According to r²SCAN, TmZn₃P₃ (P6₃/mmc, #194) (remark: 4f levels left out) has an energy above the ground-state hull of 0.0 meV/atom and a density ρ of 5.72 g/cm³.